At the RPBE level, substitutional Ta (Ni site) at the 1/2⟨110⟩ dislocation of edge character in Ni (space group Fm-3m, No. 225) (1/2⟨110⟩(111) slip system, dislocation line along ⟨112⟩, one defect every 8.7 Å along the dislocation) shows a Ta nearest-neighbour distance in bulk of 2.55 Å, a Lowdin charge of Ta, bulk of -0.16 e and a Hirshfeld μ(Ta), bulk site of 0.19 μ_B. At the r2SCAN meta-GGA level, Ta on Si's site at the Frank partial of vacancy type in Si (space group Fd-3m) (Burgers vector 1/3⟨111⟩, line along ⟨110⟩, fault plane (111), core structure: 5/7 ring, with every atom fourfold, one defect per 15.4 Å of line) shows a nearest-neighbour distance of Ta in the bulk, charge state 0 of 2.50 Å, a Löwdin charge of Ta in the bulk, charge state 0 of 0.65 e, a Hirshfeld moment on the Ta atom in the bulk crystal (q = 0) of 0.65 μ_B and a defect-induced volume change upon relaxation in the bulk, charge 0 of 9.9 Å^3.